compound	system	functional	remark	initial mean ICOHP of the O–Al back bonds that survive modification, for surface O that ends up lifted and bonded to 1 added H [eV]	average ICOHP of the intact O–Al back bonds after modification for a lifted surface O atom bonded to 1 added H [eV]
initially bare amorphous Al2O3, after adsorbing 14.4 HCl per nm²	1.11 nm² cell	r²SCAN+rVV10	a rebuilt layer, which a real surface needn't reach; from a provisional projection; one patch of a glass that a learned potential made	-6.34	-5.22